Calculated properties

formula & space group & case & measured & functional & result \\
\hline
CrTlCl$_3$ & C2/c, #15 & - & - & r²SCAN+U+rVV10 & ρ 4.79 g cm⁻³; formation energy with respect to competing phases -11 meV atom⁻¹ \\
LaAu2 & P-62m & no spin & - & DFT (r2SCAN) & ρ 12.38 g cm⁻³; cohesion energy 4.46 eV per atom; electronic density of states at the Fermi level N(E$_F$) 0.72 per eV per atom \\
Lu$_4$Pr$_2$O$_9$ & Cm, #8 & - & - & DFT-PBEsol & ρ 9.04 g cm⁻³ \\
GdCl & R$\bar{3}$m, #166 & - & - & DFT (r2SCAN) & ρ 5.42 g cm⁻³; formation energy with respect to competing phases -6 meV atom⁻¹; cohesion energy 4.44 eV per atom; electronic density of states at the Fermi level N(E$_F$) 0.20 per eV per atom \\
MnGdGe$_2$O$_7$ & Cmme, #67 & - & - & r²SCAN+U & ρ 6.17 g cm⁻³; formation energy with respect to competing phases -7 meV atom⁻¹ \\
fluorite CaF$_2$ & - & - & density = 3.18 g/cm³ (natural), cohesive energy = 1548 kJ/mol, or 5.348 eV per atom & DFT (r2SCAN) & ρ 3.22 g cm⁻³; formation energy with respect to competing phases -1389 meV atom⁻¹; cohesion energy 5.53 eV per atom \\
Sn$_3$Ti$_2$ & Cmce, #64 & - & - & DFT (r2SCAN) & ρ 7.17 g cm⁻³; formation energy with respect to competing phases -12 meV atom⁻¹; cohesion energy 4.13 eV per atom; electronic density of states at the Fermi level N(E$_F$) 0.39 per eV per atom \\
Be$_5$Ni$_4$Mo & P4/mmm, #123 & - & - & DFT (r2SCAN) & ρ 6.68 g cm⁻³; formation energy with respect to competing phases 61 meV atom⁻¹; cohesion energy 4.68 eV per atom; electronic density of states at the Fermi level N(E$_F$) 0.43 per eV per atom \\
SnPtSb$_2$ & Immm, #71 & - & - & DFT-PBE & ρ 8.57 g cm⁻³; formation energy with respect to competing phases 37 meV atom⁻¹; cohesion energy 3.84 eV per atom; electronic density of states at the Fermi level N(E$_F$) 0.398 per eV per atom \\
MoOsLiO$_6$ & P1, #1 & - & - & DFT (r2SCAN) & ρ 5.94 g cm⁻³; formation energy with respect to competing phases 172 meV atom⁻¹; cohesion energy 5.21 eV per atom \\
TlPt$_3$Cs & Pmmn, #59 & - & - & DFT (r2SCAN) & ρ 11.45 g cm⁻³; cohesion energy 4.09 eV per atom; electronic density of states at the Fermi level N(E$_F$) 0.57 per eV per atom \\
PdLi$_2$C$_2$ & P$\bar{3}$m1, #164 & - & - & DFT (r2SCAN) & ρ 3.64 g cm⁻³ \\
Ni$_2$Fe$_3$La & P6/mmm, #191 & - & - & DFT (r2SCAN) & ρ 7.68 g cm⁻³; formation energy with respect to competing phases 132 meV atom⁻¹; cohesion energy 4.55 eV per atom; electronic density of states at the Fermi level N(E$_F$) 0.85 per eV per atom \\
Mn$_3$BaO$_4$ & P2$_1$/m, #11 & - & - & r²SCAN+U & ρ 5.04 g cm⁻³ \\
Ba4Ta2O9 & P63/m & - & - & DFT (r2SCAN) & ρ 6.59 g cm⁻³; cohesion energy 6.54 eV per atom \\
Au$_5$NaRb$_3$Cs & P4mm, #99 & - & - & DFT (r2SCAN) & ρ 7.16 g cm⁻³; cohesion energy 2.40 eV per atom; electronic density of states at the Fermi level N(E$_F$) 0.064 per eV per atom \\
MgBa$_2$Cl$_6$ & I4/mmm, #139 & - & - & r²SCAN+rVV10 & ρ 3.64 g cm⁻³; cohesion energy 4.28 eV per atom \\
WB & Fm$\bar{3}$m, #225 & - & WB (I41/amd): density = 15.2 g/cm³ (298 K); WB (tetragonal, I41/amd): cohesive energy = 7.73 eV per atom (atomization energy from thermochemical data at 298 K) & DFT (r2SCAN) & ρ 14.65 g cm⁻³; cohesion energy 7.21 eV per atom; electronic density of states at the Fermi level N(E$_F$) 0.48 per eV per atom \\
Sn$_2$AlNa & P2$_1$2$_1$2$_1$, #19 & - & - & DFT-PBE & ρ 4.24 g cm⁻³; formation energy with respect to competing phases 4 meV atom⁻¹; cohesion energy 2.82 eV per atom \\
Cu$_8$Zr$_3$P$_7$ & R$\bar{3}$m, #166 & - & - & DFT (r2SCAN) & ρ 6.11 g cm⁻³; formation energy with respect to competing phases 2 meV atom⁻¹; cohesion energy 4.66 eV per atom; electronic density of states at the Fermi level N(E$_F$) 0.14 per eV per atom \\
YLiGe & Pnma, #62 & non-spin-polarized & - & hybrid DFT (HSE06) & ρ 4.67 g cm⁻³ \\
OsRuB$_2$ & Imm2, #44 & - & - & DFT (r2SCAN) & ρ 12.73 g cm⁻³; cohesion energy 6.99 eV per atom; electronic density of states at the Fermi level N(E$_F$) 0.272 per eV per atom \\
BaMnC$_2$O$_6$ & P6$_3$/m, #176 & - & - & r²SCAN+rVV10 & ρ 4.06 g cm⁻³; formation energy with respect to competing phases 17 meV atom⁻¹; cohesion energy 5.94 eV per atom \\
VTi$_5$Sb$_2$ & P$\bar{4}$m2, #115 & - & - & DFT-PBEsol & ρ 6.67 g cm⁻³; electronic density of states at the Fermi level N(E$_F$) 1.74 per eV per atom \\
Ir$_2$Os$_3$Ta$_3$Zr$_2$ & Immm, #71 & - & - & DFT-PBE & ρ 16.15 g cm⁻³; formation energy with respect to competing phases -16 meV atom⁻¹; cohesion energy 8.21 eV per atom; electronic density of states at the Fermi level N(E$_F$) 0.43 per eV per atom \\
Hf$_3$B$_5$C & P$\bar{6}$2m, #189 & - & - & DFT (r2SCAN) & ρ 11.48 g cm⁻³; formation energy with respect to competing phases 202 meV atom⁻¹; cohesion energy 7.22 eV per atom; electronic density of states at the Fermi level N(E$_F$) 0.21 per eV per atom \\
B2 CsCl & - & - & density = 3.97 g/cm³ (cubic), cohesive energy = 3.35 eV per atom (from formation heats) & DFT (r2SCAN) & ρ 3.94 g cm⁻³; cohesion energy 3.24 eV per atom \\
Bi$_3$AgMnCa$_3$ & Cc, #9 & - & - & r²SCAN+rVV10 & ρ 6.65 g cm⁻³; formation energy with respect to competing phases 14 meV atom⁻¹; cohesion energy 3.32 eV per atom \\
KErS2 & R-3m & - & - & r²SCAN+rVV10 & ρ 4.52 g cm⁻³; formation energy with respect to competing phases -131 meV atom⁻¹ \\
UCe$_2$O$_5$ & R$\bar{3}$m, #166 & - & - & r²SCAN+U & ρ 8.25 g cm⁻³; formation energy with respect to competing phases 20 meV atom⁻¹ \\
Hg$_2$Ni & P4/mmm, #123 & - & - & DFT (r2SCAN) & ρ 13.13 g cm⁻³; formation energy with respect to competing phases 78 meV atom⁻¹; cohesion energy 1.79 eV per atom; electronic density of states at the Fermi level N(E$_F$) 0.59 per eV per atom \\
cryolite-type VNa$_3$F$_6$ & - & - & density = 3.09 g/cm³ (cryolite, powder) & r²SCAN+U & ρ 3.15 g cm⁻³; formation energy with respect to competing phases -19 meV atom⁻¹ \\